DFT results

## CaMg3Zn(010) (P21/m), thickness t = 4.3 Å
HISS results
WF: 3.1 eV

## Nb2CoAl3 (P63/mmc), (10-10) surface, 13.3 Å film
r2SCAN results
WF: 4.0 eV

## SrNi2In2, (001) thin film, ca. 10 Å thick, in the ordered crystal's own setting
BLYP results
WF: 3.7 eV

## ScPt2Zn2Ga2(0001) (R-3m), thickness t = 13.8 Å
LDA results
WF: 4.1 eV

## Mg7Pd2Ag(11-20) (P3m1), thickness t = 6.9 Å
PBEsol results
remark: doubtful: the cell's symmetry or starting geometry may have kept it from a lower structure
WF: 3.9 eV

## HgSnBi2(110) (Fm-3m), thickness t = 13.5 Å
WC results
WF: 4.1 eV

## CaIr4Si2(001) (P42/mnm), thickness t = 9.6 Å
HSE06 results
WF: 4.7 eV

## AuO (P21/c), (110) surface, 10.9 Å film
r²SCAN+D3(BJ) results
WF: 6.4 eV